1. C7H10O4S2 in Cc: r²SCAN+rVV10 mean net atomic charge of C from Bader analysis 0.38 e, mean net atomic charge of H from Bader analysis 0.09 e, mean net atomic charge of O from Bader analysis -1.23 e, mean net atomic charge of S from Bader analysis 0.70 e
2. Sr2Pt4CuP3 in P-4m2: DFT (r2SCAN) 4d-projected local density of states at the Fermi level per eV per strontium atom 0.29, 5d-projected local density of states at the Fermi level per eV per platinum atom 0.38, 3d-projected local density of states at the Fermi level per eV per copper atom 0.13, 3p-projected local density of states at the Fermi level per eV per phosphorus atom 0.39
3. Sc2AgGa2 in C2/m: DFT (r2SCAN) N(EF) 0.51 per eV per atom
4. Ni2Pd9Pt in P4/mmm: DFT (r2SCAN) net spin moment 0.5 Bohr magnetons per atom
5. triclinic C9H10N3O9Sm in No. 2: r²SCAN+rVV10 elastic stiffness constant C11 49.9 GPa, elastic stiffness constant C12 24.8 GPa, elastic stiffness constant C13 23.0 GPa, elastic stiffness constant C22 31.2 GPa, elastic stiffness constant C23 20.4 GPa, elastic stiffness constant C33 37.7 GPa
6. Sr2FeAmO6 in Fm-3m: r²SCAN+U Nv at 300 K 1.6e+20 per cm³, spacing between the uppermost valence band and the next one of like spin 0.19 eV, energy distance to the opposite-spin VBM 0.93 eV
7. tetragonal Fr2PbBr2Cl2 in No. 139: r²SCAN+rVV10 E_hull 1 meV/atom, ρ 5.10 g/cc, DFT+SOC formation energy -1.736 eV per atom
8. trigonal AgGaMo2O8 in No. 164: r²SCAN with spin–orbit coupling r2SCAN-calculated gap including spin-orbit effects 3.29 eV
9. trigonal HgGeSe in No. 156: r²SCAN+rVV10 electron effective mass m* 0.23 mₑ
10. trigonal RbYPuCl6 in No. 163: r²SCAN+U abs(m_spin) on Pu (SOC) 5.28 μB, net spin magnetisation including spin-orbit coupling 5.86 μB per formula unit
11. monoclinic Mg4Cu2In3 in No. 12: DFT (r2SCAN) N(EF) 0.30 per eV per atom
12. tetragonal ZrCuGeSb in No. 129: DFT (r2SCAN) average volume per atom 19 Å³ per atom
13. tetragonal ordered Hf1.5Zr0.5Cu in No. 99: DFT (r2SCAN) average volume per atom 19 Å³ per atom
14. orthorhombic KCu2TaSe4 in No. 40: r²SCAN+rVV10 ratio of bulk to shear moduli (K/G) 2.21, longitudinal wave velocity 2.83 km/s, shear wave velocity 1.50 km/s, average elastic wave velocity vm 1.68 km/s, Debye temperature (ΘD) 170 K, minimum lattice thermal conductivity 0.38 W m-1 K-1
15. trigonal La6FeSn2S14 in No. 143: DFT (r2SCAN) elastic stiffness constant C11 88.3 GPa, elastic stiffness constant C12 48.3 GPa, elastic stiffness constant C13 47.8 GPa, elastic stiffness constant C33 68.5 GPa, elastic stiffness constant C44 34.5 GPa, elastic stiffness constant C14 2.1 GPa
16. tetragonal CrPt5Sb in No. 123: DFT (r2SCAN) N(EF) 0.79 per eV per atom